[GGA-PBEsol] Zn3SnCd6S2Te8 (P1): hole mass (harmonic mean over directions) = 1.208 m_e
[PET-OMAD-S (machine-learned potential)] Pd5Zn (P4/mmm): lowest optical phonon at the zone centre (negative if imaginary) = 75.73 cm⁻¹
[HSE06 hybrid DFT] K2SrPbSi2O7 (P3): onset of strong absorption (10 per μm) = 5.145 eV, reflectance at 589 nm = 7.231 %, refractive index at 589 nm = 1.736, extinction coefficient at 589 nm = 0.000, refractive index at 193 nm = 2.063, extinction coefficient at 193 nm = 0.587
[PBEsol+U] sodium uranate(V) (Pm-3m): mean electron mass = 1.59 m_e
[DFT-LDA] KTlGe2H6 (Pm): hole mass (harmonic mean over directions) = 0.534 m_e
[GW (G0W0@r2SCAN)] Ag6AsPSe8 (Pm) (remark: doubtful: the cells may differ in a second way, such as a distortion that only some of them made, so their differences needn't come from the stated change): theoretical band gap = 1.05 eV
[HSE06 hybrid DFT] MnPt3Ni4 (P4/mmm) (remark: not the ground state; doubtful: it includes the strain energy of another functional's geometry): energy of formation = -0.27 eV/atom
[SevenNet-l3i5 (machine-learned potential)] Au2NiSn (P4/mmm): lowest optical phonon at the zone centre (negative if imaginary) = -27.76 cm⁻¹
[GFN1-xTB (tight binding)] Nb16CuPt (Cmmm), +2.4% biaxial strain in the (010) plane: volume = 18.9 Å³/atom
[SCAN] ZnBe2S3 (Cc): mean electron mass = 0.39 m_e
[GGA-PBEsol] Fe3As (Pm-3m): bulk modulus = 57 GPa
[rev-vdW-DF2] Zr4Se3Te5 (Cm): energy of formation = -0.94 eV/atom
[DFT-LDA] Co2AuSn4 (R-3m): density of states within about 0.2 eV of the Fermi level = 0.532 states/eV per atom
[r2SCAN+rVV10] VPt (Pm-3m), keeping the TiPt lattice: net moment = 1.40 μB/atom
[r2SCAN meta-GGA] CsMg4Bi3 (P4/mmm): hole mass (harmonic mean over directions) = 0.737 m_e
[r2SCAN meta-GGA] Y6WO12 (R-3): energy of formation = -3.68 eV/atom; vs expt.: formation enthalpy = -6694 kJ/mol
[PET-MAD-S 1.6 (machine-learned potential)] NaCu2SbS4 (I-42m): lowest optical phonon at the zone centre (negative if imaginary) = 71.36 cm⁻¹
[DFT-LDA] B2NSb, sheet, +2.25% biaxial strain in its plane: lowest optical phonon at the zone centre (negative if imaginary) = 139.4 cm⁻¹
[rVV10] MnGeI4 (C2/m) (remark: doubtful): mean electron mass = 1.46 m_e
[r2SCAN meta-GGA] Fe7Co (Pmmm): volume = 11.6 Å³/atom
[PBEsol+D3] Cs3K2AuBi2 (R-3m) (remark: doubtful: it includes the strain energy of another functional's geometry): energy of formation = -0.41 eV/atom
[HSE06+D3(BJ)] C6H2Br2N2O (P212121), at 4 GPa: theoretical smallest direct gap = 2.568 eV, hole mass (harmonic mean over directions) = 4.996 m_e
[DFT-LDA] Zn3HgSSe3 (Pm) (remark: doubtful: it includes the strain energy of another functional's geometry): energy of formation = -0.53 eV/atom
[HSE06 hybrid DFT] ScHf3C2Te2 (P-6m2) (remark: doubtful: it includes the strain energy of another functional's geometry): energy of formation = -1.01 eV/atom